DFT results

| Formula | Case | Functional | Remark | Charge on the Co atom from Hirshfeld population analysis (HPA) [e] | Hirshfeld charge of the ethylcyclopentadienyl group [e] | Hirshfeld charge of the hydroxo ligand [e] |
|---|---|---|---|---|---|---|
| gaseous Co(EtCp)(OH)⁺ | singlet, cation of: (ethylcyclopentadienyl)(hydroxo)cobalt | ωB97X-D3(BJ) | a ground state's spin is unsure | 0.39 | 0.66 | -0.05 |